Simulation summary

formula & symmetry & case & functional & density of states N(E) averaged over approximately E$_F$ ± 0.4 eV [states/eV per atom] \\
\hline
A15 Nb3Sn & Pm-3n & Pt substituting for Nb, 1 in 24 & HISS & 0.679 \\
TiTa & P4/mmm, No. 123 & neutral vacant tantalum site (VTa) (14-fold site), calculated in a cell of 32 atoms & HISS & 1.025 \\